First-principles data

| Formula | System | Method | Remark | Lower bound on log10(r_uptake on Cu(111) / r_uptake on HfO2) at 150 °C | log10(uptake rate on Cu(111) / uptake rate on HfO2) at 150 °C, upper limit |
|---|---|---|---|---|---|
| bare Cu(111) versus amorphous HfO2 with 6.7 OH per nm² | initial uptake of HfCl4 after the inhibitor pyrrole (100 Pa; a full layer wherever it stays), precursor at 10 Pa | transition-state theory on rev-vdW-DF2//r2SCAN+rVV10 (no better than guessing on published processes) | this method missed its lab check on sticking probabilities; first steps on ideal surfaces, not a film's selectivity; one patch of a glass that a learned potential made; the limits are for a further step that takes 1 s or no time; this approach missed its lab check on selectivity; uptake on Cu(111) is rough; uptake on HfO2 is rough | -8.8 | 0.0 |